{"compound": "Ta2CoRu5", "space_group": "I4/mmm", "method": "DFT (r2SCAN)", "volume per atom [Å³ per atom]": 14.1}
{"compound": "CrAg3S4", "space_group": "P-43m", "method": "DFT (PBEsol)", "incompressibility [GPa]": 29}
{"compound": "NaLaLi2Cl6", "space_group": "R3", "method": "DFT (r2SCAN)", "highest zone-center phonon frequency of the computed cell [1/cm]": 271.8}
{"compound": "TiGe3Te8", "space_group": "P2", "method": "MACE-MPA-0 (machine-learned potential)", "incompressibility [GPa]": 32}
{"compound": "BaMg2Au2", "space_group": "I4/mmm", "method": "AM05", "ΔHf [eV per atom]": -0.56}
{"compound": "SrPtMg2Si", "space_group": "I4mm", "method": "hybrid DFT (HSE06)", "theoretical bandgap energy [eV]": 0.00}
{"compound": "HfSc3Co2", "space_group": "Fmm2", "method": "DFT-LDA", "remark": "doubtful: it includes the strain energy of another functional's geometry", "ΔHf [eV per atom]": -0.27}
{"compound": "K2MoBr6", "space_group": "R-3", "method": "rVV10", "D(E) averaged from about 0.2 eV below to about 0.2 eV above EF [states/eV per atom]": 0.569, "spin polarization P close to the Fermi level [%]": 100, "maximum site-projected spin moment [μ_B]": 1.629}
{"compound": "LaY3Pd4O10", "space_group": "Pm", "system": "ε_biax = +2.4% in the (001) plane, all other strains zero", "method": "TASK", "theoretical bandgap energy [eV]": 1.46}
{"compound": "GaB2N2P", "space_group": "I-4m2", "system": "ε_biax = -1.2% in the (001) plane", "method": "DFT-LDA", "theoretical minimum direct band gap [eV]": 0.850}
{"compound": "TiAgB", "space_group": "Cmcm", "system": "ε_biax = +2.4% in the (100) plane", "method": "DFT (PBEsol)", "frequency of the lowest Γ-point optical mode (negative values denote imaginary frequencies) [1/cm]": 141.9}
{"compound": "SnHgBe2Te4", "space_group": "P3m1", "method": "DFT (PBEsol)", "ΔHf [eV per atom]": -0.13}